Simulation summary

Task: estimate the GGA-PBEsol result for the band of the bend of OH bonded to Al (mixed with the Al-O stretch of OH bonded to Al; 4 modes per cell) at the reacting site before the step O-H* + HfCl4 → O-HfCl3* + HCl on (10-10) surface of AlN with one OH group bonded to each outermost aluminum and one hydrogen atom to each outermost nitrogen (0.9 nm² supercell) (remark: not checked against measurements).
Answer: infrared intensity (per cell, field normal to the surface) 86 km/mol

Q: What does GGA-PBEsol give for the band of the antisymmetric B-H stretch of BH2 bonded to two Ge (one mode per cell) at the reacting site after the step B2H6(g) → BH3* + BH3(g) (at two bonded surface atoms (bare Ge and bare Ge)) on otherwise H-covered Ge(110) (1.4 nm² cell) (remark: not checked against measurements; the product may have lower forms)?
A: The infrared intensity (per cell, field normal to the surface) is 1.8 km/mol.

Task: estimate the r2SCAN+rVV10 result for the band of the symmetric C-H stretch of CH2 bonded to C and Zn (one mode per cell) at the reacting site after the step O-SiMe3* + ZnEt2 → O-ZnEt* + SiMe3Et (earlier: SiMe3(NMe2) binds at O-H and loses NMe2 as HNMe2) on α-cristobalite SiO2(101) slab bearing 4.9 single silanols (≡Si-OH) per square nanometer of surface (1.6 nm² supercell) (remark: not checked against measurements; the product may have lower forms).
Answer: infrared intensity (per cell, field normal to the surface) 6.9 km/mol

Task: estimate the GGA-PBEsol result for the band of the symmetric C-H stretch of CH3 bonded to C (one mode per cell) at the reacting site after the step O-SiMe3* + ZnEt2 → O-ZnEt* + SiMe3Et (earlier: SiMe3(NMe2) binds at O-H and loses NMe2 as HNMe2) on hydroxylated α-Al2O3(0001) slab bearing 15.3 bridging OH per square nanometer of surface (1.4 nm² supercell) (remark: not checked against measurements; another conformer than in r2SCAN+rVV10; the product may have lower forms; rough, from few k-points).
Answer: infrared intensity (per cell, summed over both in-plane directions) 70 km/mol

Task: estimate the GGA-PBEsol result for the band of the rock of CH3 bonded to N (mixed with the antisymmetric N-C stretch of CH3 bonded to N; the 2nd highest in wavenumber of 4 such; 13 modes per cell) at the reacting site after the step Ta(NMe2)5 → Ta(NMe2)4* + NMe2* on clean Ru(0001) (1.0 nm² supercell) (remark: not checked against measurements; another conformer than in r2SCAN+rVV10; the product may have lower forms).
Answer: infrared intensity (per cell, field normal to the surface) 4.1 km/mol

Q: What does GGA-PBEsol give for the band of the antisymmetric deformation of CH3 bonded to Si (6 modes per cell) at the reacting site after the step SiMe3Cl → SiMe3* + Cl* on pristine m-HfO2(-111) surface (1.3 nm² supercell) (remark: not checked against measurements; the product may have lower forms)?
A: The infrared intensity (per cell, field normal to the surface) is 5.7 km/mol.

Q: What does GGA-PBEsol give for the band of the antisymmetric Ru-C stretch of CH bonded to two C and Ru (mixed with the skeletal bend at CH bonded to two C and Ru; 2 modes per cell) at the reacting site after the step RuCp2 → Ru(C5H5)* + C5H5* on clean Rh(111) (1.0 nm² supercell) (remark: not checked against measurements; the product may have lower forms)?
A: The infrared intensity (per cell, field normal to the surface) is 0.0 km/mol.

Task: estimate the rev-vdW-DF2 result for the band of the skeletal bend at CH bonded to two C and Hf (the 2nd highest in wavenumber of 3 such; 2 modes per cell) at the reacting site after the step Si-H* + Hf(MeCp)2Me(OMe) → Si-Hf(MeCp)2(OMe)* + CH4 on (2×1)-reconstructed Si(100) surface with each dimer atom capped by a single H (1.2 nm² supercell) (remark: not checked against measurements; the product may have lower forms).
Answer: infrared intensity (per cell, field normal to the surface) 0.2 km/mol